First-principles data

When SbBO₄ (I4₁/amd) is calculated with r2SCAN, the highest polar LO phonon frequency is 1148 cm⁻¹.
When CaNb2O6 (Pbcn) is calculated with r2SCAN, the maximum phonon wavenumber is 907 cm⁻¹, the centroid of the phonon DOS is 371 cm⁻¹, the Debye temperature θ_D from the average phonon frequency is 713 K, the largest phonon band gap is 0 cm⁻¹, the zero-point vibrational energy is 69.1 meV/atom and the heat capacity per unit mass at constant volume and 298 K is 0.526 J g⁻¹ K⁻¹.